Relaxed structures from a DFT study of Be on Ga's site in GaAl3P4 (P-43m)

They can include metastable forms and reference structures, such as a clean host or a free molecule. Learned potentials proposed many of the starting structures, and made any amorphous part.

A periodic cell (Al18BeGa5P24, charge -1), relaxed in r2SCAN with forces of up to 0.12 eV/Å left:
48
Lattice="-5.4726 -5.4726 5.4726 -5.4726 5.4726 5.4726 -5.4726 0 -10.9453" pbc="T T T"
Al -8.17 -0.021 -8.241
P -6.85 1.382 -6.841
Al -8.247 -2.772 -5.46
Ga -5.48 -0.001 -5.476
Al -8.246 2.773 -5.504
P -9.659 -4.181 -4.191
P -6.855 -1.38 -4.105
P -9.576 1.378 -4.106
P -4.093 1.364 -4.095
Al -10.93 -2.774 -2.779
Al -10.972 2.776 -2.776
Al -5.472 -2.732 -2.735
Al -8.213 0.004 -2.741
Al -2.695 0.026 -2.698
P -9.578 -1.383 -1.387
P -4.096 -1.366 -1.369
P -12.319 1.383 -1.39
P -6.839 1.368 -1.366
P -9.575 4.109 -1.38
Al -8.208 -2.736 -0.002
Ga -10.954 0 -0.024
Ga -5.462 -0.001 0.017
Al -8.208 2.749 -0.004
P -1.285 -1.281 1.283
P -12.319 -1.366 1.361
P -6.837 -1.384 1.383
P -9.576 1.369 1.36
P -4.097 1.382 1.385
P -6.838 4.109 1.372
Al -10.945 -2.731 2.729
Al -13.719 0.028 2.691
Al -8.204 0.005 2.735
Al -5.482 -2.776 2.772
Al -5.444 2.775 2.771
P -9.558 -1.383 4.099
P -4.091 -1.369 4.09
P -12.322 1.364 4.091
P -6.838 1.376 4.101
P -6.759 -4.179 4.184
Be -5.473 -5.467 5.469
Al -8.169 -2.772 5.456
Ga -10.933 -0.001 5.467
Ga -5.47 -0.007 5.47
Al -8.168 2.775 5.495
P -6.851 -1.369 6.849
P -9.562 1.382 6.833
Al -8.245 -0.02 8.235
P -9.657 -1.282 9.655

A periodic cell (Al18BeGa5P24, charge +1), relaxed in r2SCAN:
48
Lattice="-5.4726 -5.4726 5.4726 -5.4726 5.4726 5.4726 -5.4726 0 -10.9453" pbc="T T T"
P -6.906 1.364 -6.828
Al -8.165 -2.795 -5.581
Ga -5.474 -0.012 -5.481
Ga -10.928 -0.008 -5.445
Al -8.175 2.818 -5.384
P -9.433 -4.589 -4.601
P -6.861 -1.412 -4.144
P -4.098 1.339 -4.111
P -9.553 1.386 -4.124
Al -8.186 -0.003 -2.782
Al -10.905 2.816 -2.816
Al -11.113 -2.666 -2.655
Al -2.763 0.017 -2.687
Al -13.677 0.12 -2.66
Al -5.41 2.694 -2.71
P -9.534 -1.425 -1.44
P -4.133 -1.38 -1.364
P -12.175 1.421 -1.438
P -6.843 1.359 -1.374
P -9.557 4.138 -1.404
P -14.937 -0.808 -0.808
Al -8.205 -2.776 -0.01
Ga -10.893 -0.005 -0.039
Ga -5.513 -0.023 0.009
Be -0.381 0.012 0.006
Al -8.219 2.745 -0.033
P -1.387 -1.303 1.338
P -12.168 -1.405 1.388
P -6.869 -1.394 1.383
P -9.55 1.371 1.352
P -4.119 1.38 1.406
P -6.877 4.149 1.366
Al -5.721 2.575 2.593
Al -13.615 -0.075 2.665
Al -8.224 -0.013 2.738
Al -10.951 2.729 2.714
Al -5.534 -2.775 2.781
Al -2.777 -0.038 2.751
P -9.576 -1.37 4.124
P -4.139 -1.399 4.117
P -12.326 1.359 4.059
P -6.874 -4.136 4.173
P -6.886 1.36 4.177
Al -8.231 -2.737 5.477
Ga -10.947 0.008 5.453
Al -8.251 2.773 5.529
P -6.906 -1.342 6.866
P -9.614 1.374 6.864

A periodic cell (Al36BeGa11P48, charge -1), relaxed in r2SCAN:
96
Lattice="5.4726 10.9453 5.4726 5.4726 5.4726 -10.9453 -5.4726 10.9453 -5.4726" pbc="T T T"
P 1.368 15.05 -12.323
Al 2.731 13.684 -10.952
Ga 0.001 16.42 -10.955
Al 2.739 19.157 -10.952
P 4.104 9.572 -9.579
P 1.37 12.316 -9.574
P 4.105 15.046 -9.578
P -1.368 15.05 -9.58
P 1.373 17.791 -9.576
P 4.107 20.52 -9.577
Al 5.496 8.169 -8.25
Al 2.739 10.936 -8.214
Al -0.006 13.678 -8.206
Al 5.482 13.686 -8.203
Al 2.739 16.416 -8.21
Al 5.483 19.157 -8.206
Al 2.74 21.892 -8.208
Al 5.448 24.663 -8.248
P 4.1 6.844 -6.852
P 6.836 9.565 -6.856
P 4.108 23.27 -6.853
P 1.366 9.577 -6.841
P -1.379 12.316 -6.845
P 4.1 12.317 -6.847
P 6.851 15.049 -6.84
P 1.367 15.053 -6.841
P 4.101 17.792 -6.844
P 1.371 20.521 -6.841
P 6.855 20.513 -6.833
Al 2.74 8.206 -5.479
Be -5.471 10.941 -5.47
Ga -0.008 10.948 -5.471
Ga 5.483 10.947 -5.479
Al 2.737 13.683 -5.472
Ga -0.006 16.419 -5.463
Ga 5.481 16.418 -5.474
Al 8.248 19.113 -5.494
Al 2.738 19.154 -5.463
Ga 5.471 21.889 -5.475
Al -2.777 13.642 -5.45
Al 8.25 13.718 -5.447
P -4.182 12.238 -4.183
P 9.654 15.125 -4.182
P 1.371 6.844 -4.103
P -1.377 9.577 -4.106
P 4.106 9.58 -4.107
P 1.371 12.318 -4.099
P 6.855 12.322 -4.107
P -1.383 15.038 -4.11
P 4.105 15.049 -4.103
P 1.365 17.794 -4.091
P 6.848 17.786 -4.102
P 4.095 20.529 -4.093
Al -2.775 10.968 -2.776
Al 8.248 16.39 -2.776
Al 2.731 5.463 -2.734
Al -0.007 8.212 -2.743
Al 5.474 8.21 -2.736
Al 2.737 10.943 -2.733
Al -0.007 13.684 -2.734
Al 5.482 13.682 -2.735
Al -2.73 16.415 -2.73
Al 2.738 16.419 -2.733
Al 5.473 19.149 -2.741
Al 0.026 19.191 -2.696
Al 2.696 21.863 -2.698
P 1.368 4.099 -1.369
P -1.374 6.843 -1.374
P 4.099 6.844 -1.373
P 1.368 9.573 -1.368
P -1.38 12.311 -1.38
P 4.102 12.319 -1.371
P 1.369 15.047 -1.368
P 6.852 15.057 -1.379
P -1.371 17.795 -1.373
P 4.094 17.798 -1.366
P 1.292 20.598 -1.291
Ga 0 5.469 0
Al 2.742 8.213 0.009
Ga 5.473 10.945 0.009
Ga 0.002 10.952 0.002
Al 2.739 13.685 0.009
Al 8.205 13.677 -0.001
Ga 0.001 16.428 0
Ga 5.47 16.417 -0.002
Al 2.698 19.189 -0.025
P 1.373 6.841 1.373
P 4.106 9.576 1.377
P 1.382 12.312 1.381
P 6.845 12.315 1.374
P 4.113 15.04 1.381
P 1.37 17.795 1.37
Al 2.731 16.415 2.73
Al 2.778 10.968 2.777
Al 5.452 13.64 2.775
P 4.184 12.238 4.183

A periodic cell (Al18BeGa5P24, charge -1), relaxed in HSE06:
48
Lattice="-5.4726 -5.4726 5.4726 -5.4726 5.4726 5.4726 -5.4726 0 -10.9453" pbc="T T T"
Al -8.17 -0.021 -8.241
P -6.85 1.382 -6.841
Al -8.247 -2.772 -5.46
Ga -5.48 -0.001 -5.476
Al -8.246 2.773 -5.504
P -9.659 -4.181 -4.191
P -6.855 -1.38 -4.105
P -9.576 1.378 -4.106
P -4.093 1.364 -4.095
Al -10.93 -2.774 -2.779
Al -10.972 2.776 -2.776
Al -5.472 -2.732 -2.735
Al -8.213 0.004 -2.741
Al -2.695 0.026 -2.698
P -9.578 -1.383 -1.387
P -4.096 -1.366 -1.369
P -12.319 1.383 -1.39
P -6.839 1.368 -1.366
P -9.575 4.109 -1.38
Al -8.208 -2.736 -0.002
Ga -10.954 0 -0.024
Ga -5.462 -0.001 0.017
Al -8.208 2.749 -0.004
P -1.285 -1.281 1.283
P -12.319 -1.366 1.361
P -6.837 -1.384 1.383
P -9.576 1.369 1.36
P -4.097 1.382 1.385
P -6.838 4.109 1.372
Al -10.945 -2.731 2.729
Al -13.719 0.028 2.691
Al -8.204 0.005 2.735
Al -5.482 -2.776 2.772
Al -5.444 2.775 2.771
P -9.558 -1.383 4.099
P -4.091 -1.369 4.09
P -12.322 1.364 4.091
P -6.838 1.376 4.101
P -6.759 -4.179 4.184
Be -5.473 -5.467 5.469
Al -8.169 -2.772 5.456
Ga -10.933 -0.001 5.467
Ga -5.47 -0.007 5.47
Al -8.168 2.775 5.495
P -6.851 -1.369 6.849
P -9.562 1.382 6.833
Al -8.245 -0.02 8.235
P -9.657 -1.282 9.655

A periodic cell (Al18BeGa5P24, net moment 1 μB), relaxed in HSE06 with forces of up to 0.15 eV/Å left:
48
Lattice="-5.4726 -5.4726 5.4726 -5.4726 5.4726 5.4726 -5.4726 0 -10.9453" pbc="T T T"
Al -8.168 -0.024 -8.242
P -6.851 1.387 -6.842
Al -8.245 -2.772 -5.468
Ga -5.481 -0.003 -5.473
Al -8.248 2.764 -5.504
P -9.672 -4.17 -4.204
P -6.855 -1.379 -4.106
P -9.575 1.383 -4.105
Al -10.938 -2.774 -2.779
Al -10.972 2.766 -2.777
Al -8.209 0 -2.74
Al -2.689 0.014 -2.692
P -6.858 -4.104 -1.39
P -9.578 -1.38 -1.39
P -4.093 -1.361 -1.365
P -12.322 1.388 -1.393
P -6.837 1.373 -1.367
P -9.58 4.113 -1.38
Al -8.208 -2.738 -0.002
Ga -10.955 -0.003 -0.029
Ga -5.459 -0.003 0.021
Al -8.208 2.742 -0.004
P -1.282 -1.274 1.281
P -9.558 -4.105 1.385
P -12.323 -1.361 1.357
P -6.836 -1.38 1.385
P -9.578 1.373 1.36
P -4.094 1.388 1.389
P -6.834 4.113 1.373
Al -10.946 -2.735 2.728
Al -13.725 0.015 2.686
Al -8.206 0 2.733
Al -10.942 2.737 2.738
Al -5.476 -2.775 2.77
Al -5.445 2.766 2.772
P -9.559 -1.38 4.1
P -4.09 -1.362 4.089
P -6.84 1.381 4.1
P -6.743 -4.169 4.199
Al -8.17 -2.773 5.463
Ga -10.932 -0.003 5.465
Ga -5.469 -0.007 5.469
Al -8.166 2.766 5.497
Be -5.472 5.449 5.469
P -6.852 -1.359 6.849
P -9.562 1.387 6.834
Al -8.248 -0.024 8.235
P -9.661 -1.274 9.659

A periodic cell (Al18BeGa5P24, charge +1), relaxed in HSE06 with forces of up to 0.16 eV/Å left:
48
Lattice="-5.4726 -5.4726 5.4726 -5.4726 5.4726 5.4726 -5.4726 0 -10.9453" pbc="T T T"
P -6.916 1.366 -6.824
Al -8.166 -2.808 -5.588
Ga -5.485 -0.016 -5.479
Ga -10.923 -0.002 -5.442
Al -8.172 2.834 -5.382
P -9.437 -4.589 -4.599
P -6.875 -1.423 -4.146
P -4.093 1.33 -4.119
P -9.542 1.393 -4.125
Al -8.186 -0.004 -2.782
Al -10.89 2.831 -2.824
Al -2.761 0.017 -2.684
Al -5.397 2.679 -2.701
Al -11.133 -2.654 -2.648
Al -13.673 0.125 -2.644
P -9.535 -1.429 -1.442
P -4.133 -1.382 -1.366
P -12.156 1.434 -1.449
P -6.85 1.359 -1.37
P -9.55 4.147 -1.4
P -14.935 -0.795 -0.794
Al -8.202 -2.773 -0.008
Ga -10.9 -0.012 -0.044
Ga -5.507 -0.021 0.007
Be -0.384 0.013 0.008
Al -8.226 2.744 -0.029
P -1.388 -1.302 1.341
P -12.152 -1.416 1.403
P -6.86 -1.394 1.383
P -9.561 1.364 1.351
P -4.116 1.384 1.405
P -6.879 4.154 1.361
Al -5.743 2.556 2.578
Al -13.613 -0.078 2.655
Al -8.225 -0.016 2.734
Al -10.954 2.728 2.712
Al -5.524 -2.777 2.778
Al -2.781 -0.041 2.75
P -9.572 -1.369 4.126
P -4.139 -1.401 4.121
P -12.335 1.359 4.053
P -6.866 -4.135 4.168
P -6.894 1.354 4.183
Ga -10.947 0.015 5.448
Al -8.225 -2.741 5.472
Al -8.252 2.778 5.532
P -6.915 -1.331 6.863
P -9.604 1.366 6.866

A periodic cell (Al18BeGa5P24, charge -1), relaxed in DD-RSH-CAM:
48
Lattice="-5.4726 -5.4726 5.4726 -5.4726 5.4726 5.4726 -5.4726 0 -10.9453" pbc="T T T"
P -6.859 1.385 -6.852
Al -8.253 -2.775 -5.461
Ga -5.481 0.005 -5.482
Al -8.247 2.774 -5.507
P -9.659 -4.181 -4.188
P -6.857 -1.385 -4.113
P -9.571 1.381 -4.106
Al -10.93 -2.775 -2.781
Al -10.974 2.772 -2.781
Al -5.472 -2.728 -2.735
Al -8.211 0.001 -2.746
Al -2.692 0.031 -2.699
P -6.852 -4.106 -1.388
P -9.578 -1.384 -1.39
P -4.085 -1.371 -1.374
P -12.322 1.387 -1.391
P -6.844 1.373 -1.372
P -9.577 4.101 -1.385
Al -8.207 -2.736 -0.003
Ga -10.956 0.001 -0.02
Ga -5.456 0.002 0.011
Al -8.207 2.75 -0.002
P -9.564 -4.107 1.379
P -12.328 -1.37 1.368
P -6.836 -1.383 1.38
P -9.572 1.371 1.368
P -4.09 1.389 1.383
P -6.839 4.103 1.381
Al -10.942 -2.729 2.729
Al -13.725 0.028 2.693
Al -8.202 0 2.739
Al -2.697 -0.023 2.696
Al -5.487 -2.773 2.776
Al -5.44 2.772 2.772
P -9.56 -1.383 4.107
P -4.087 -1.369 4.085
P -6.844 1.384 4.098
P -6.753 -4.184 4.184
Be -5.47 -5.469 5.471
Al -8.161 -2.774 5.452
Ga -10.936 0.005 5.475
Ga -5.473 -0.005 5.468
Al -8.169 2.772 5.503
P -9.56 1.384 6.848
P -6.756 4.188 6.756
P -6.855 -1.37 6.854
Al -8.245 -0.023 8.242
P -9.659 -1.284 9.656

A periodic cell (Al18BeGa5P24, net moment 1 μB), relaxed in DD-RSH-CAM with forces of up to 0.15 eV/Å left:
48
Lattice="-5.4726 -5.4726 5.4726 -5.4726 5.4726 5.4726 -5.4726 0 -10.9453" pbc="T T T"
Al -8.167 -0.025 -8.242
P -6.854 1.39 -6.845
Al -8.245 -2.772 -5.468
Ga -5.481 -0.003 -5.473
Al -8.249 2.765 -5.504
P -9.67 -4.169 -4.202
P -6.858 -1.382 -4.104
P -9.573 1.386 -4.102
Al -10.939 -2.774 -2.78
Al -10.972 2.767 -2.778
Al -5.469 -2.736 -2.735
Al -8.209 -0.001 -2.741
Al -2.688 0.013 -2.692
P -6.861 -4.102 -1.393
P -9.575 -1.383 -1.393
P -4.09 -1.364 -1.367
P -12.325 1.391 -1.397
P -6.84 1.375 -1.369
P -9.578 4.11 -1.383
Al -8.208 -2.739 -0.002
Ga -10.956 -0.003 -0.03
Ga -5.459 -0.003 0.022
Al -8.207 2.742 -0.004
P -1.282 -1.275 1.282
P -9.555 -4.103 1.389
P -12.326 -1.364 1.359
P -6.839 -1.383 1.388
P -9.575 1.376 1.362
P -4.091 1.392 1.393
P -6.836 4.11 1.376
Al -10.946 -2.735 2.728
Al -13.726 0.013 2.686
Al -8.206 0 2.733
Al -5.476 -2.775 2.771
Al -5.445 2.767 2.773
P -9.556 -1.383 4.097
P -4.087 -1.364 4.086
P -6.843 1.384 4.097
P -6.745 -4.167 4.197
Al -8.17 -2.773 5.463
Ga -10.932 -0.003 5.465
Ga -5.469 -0.007 5.469
Al -8.165 2.767 5.497
Be -5.472 5.449 5.469
P -9.559 1.39 6.837
P -6.855 -1.361 6.852
Al -8.248 -0.025 8.236
P -9.66 -1.275 9.659

A periodic cell (Al18BeGa5P24, charge +1), relaxed in DD-RSH-CAM with forces of up to 0.19 eV/Å left:
48
Lattice="-5.4726 -5.4726 5.4726 -5.4726 5.4726 5.4726 -5.4726 0 -10.9453" pbc="T T T"
P -6.921 1.369 -6.825
Al -8.166 -2.811 -5.59
Ga -5.487 -0.016 -5.479
Ga -10.922 -0.003 -5.441
Al -8.172 2.836 -5.382
P -9.438 -4.585 -4.596
P -6.879 -1.427 -4.144
P -4.09 1.331 -4.117
P -9.539 1.396 -4.123
Al -8.186 -0.004 -2.783
Al -10.887 2.833 -2.825
Al -11.133 -2.659 -2.653
Al -2.76 0.017 -2.683
Al -5.396 2.677 -2.7
Al -13.674 0.125 -2.642
P -12.156 1.438 -1.454
P -9.533 -1.436 -1.449
P -4.131 -1.385 -1.368
P -6.852 1.361 -1.371
P -9.547 4.146 -1.402
P -14.935 -0.798 -0.797
Al -8.202 -2.774 -0.008
Ga -10.9 -0.014 -0.046
Ga -5.505 -0.019 0.01
Be -0.385 0.013 0.008
Al -8.227 2.744 -0.029
P -1.388 -1.303 1.342
P -12.153 -1.42 1.407
P -6.862 -1.397 1.385
P -9.56 1.365 1.353
P -4.113 1.391 1.413
P -6.882 4.152 1.362
Al -5.742 2.562 2.584
Al -13.614 -0.078 2.652
Al -8.225 -0.016 2.733
Al -10.954 2.729 2.712
Al -5.522 -2.777 2.777
Al -2.781 -0.041 2.751
P -12.339 1.361 4.049
P -9.569 -1.372 4.124
P -4.136 -1.403 4.119
P -6.865 -4.133 4.166
P -6.898 1.354 4.182
Ga -10.947 0.016 5.447
Al -8.224 -2.741 5.473
Al -8.251 2.778 5.533
P -6.92 -1.332 6.866
P -9.601 1.368 6.868
